r²SCAN predicts that Zn4TeO3 in P-43m (remark: doubtful: it includes the strain energy of another functional's geometry) has an energy of mixing from ZnTe and ZnO in the F-43m structure of 281.5 meV/atom.